Computed values

crystal	symmetry	system	theory	remark	anisotropic ¹⁹³Ir hyperfine constant b (A∥ = a + 2b) [MHz]
alpha-quartz silicon(IV) oxide	P3221	Ir-on-Si substitution, charge -2, spin 1/2, about C1 symmetry, nucleus: Ir with 4 O at 1.98 to 2.05 Å, part of the defect and with the most spin	DFT-HSE06	transition-metal guests' couplings missed their lab check; the orbital term is left out, and may be large; the isotropic part lacks core polarization; in a test radical the isotropic part was over 25% off the all-electron value	-23.6